Calculated properties

Task: estimate the HSE06 result for La<sub>2</sub>ZnHgHf<sub>2</sub>As<sub>6</sub> (#6) (remark: doubtful: the cell and its end members may not have kept one structure).
Answer: mixing energy relative to LaZnHfAs<sub>3</sub> and LaHgHfAs<sub>3</sub> in the P21/m structure -0.426 meV atom⁻¹